ScGaAl2N4 (space group No. 6), shear strain of +5.4% between the [001] and [010] directions | PBE | calculated band gap: 3.05 eV
Ca3SbPO8 (space group R3m), on the lattice of Ca3AsPO8 | HSE06@PBE | calculated band gap: 5.31 eV
PtCuAl2 (space group No. 8) | RPBE | calculated band gap: 0.00 eV
CoZnSi2As2 (space group No. 160) | PBEsol | calculated band gap: 0.00 eV